Simulation summary

H₄CuBO₄Cl [P4/n] by HSE (remark: doubtful) -> calculated largest energy gap near the Fermi level 3.564 eV
MgZrCo2 [Fm-3m] by GGA-PBEsol -> elastic stiffness coefficient c44 79.14 GPa, VRH Poisson's ratio 0.288, polycrystalline longitudinal elastic wave velocity vl 5.919 km/s, transverse elastic wave velocity in the polycrystal 3.231 km/s, Debye temperature from elastic constants 444.0 K
Y₅RuIr₄ [P4/mmm], (101) surface, 13.3 Å film by r²SCAN -> surface formation energy 2.05 J/m²
AgInSe2 [R-3m], Au substituting for Ag, 1 in 7 by GGA-PBEsol -> unit-cell edge length a 3.945 Å, c lattice constant 19.27 Å, mean dopant-site bond length (CN = 6) 2.747 Å, relative change in volume per atom -0.063 %
ScOF [Fddd], Mg_{Sc} defect, 1 in 8 by r2SCAN+D3(BJ) -> total spin moment per cell 1 Bohr magnetons, largest on-site spin moment 0.198 Bohr magnetons
MgLaAgIn [F-43m], Pb_{In} defect, 1 in 8 by r²SCAN -> mean density of states in a window of roughly ±0.4 eV centred on EF 0.392 states/eV per atom
V6FeIr [Pm-3], Al substituting for Fe, 1 in 4 by r2SCAN-L -> mean density of states in a window of roughly ±0.4 eV centred on EF 0.869 states/eV per atom
Hf₃TaSe₈ [P-3m1], neutral Vac_{Hf} defect (site 2 of 2), 36-atom cell, from the pure elements by LDA (remark: doubtful: it includes the strain energy of another functional's geometry) -> ΔEf 7.39 eV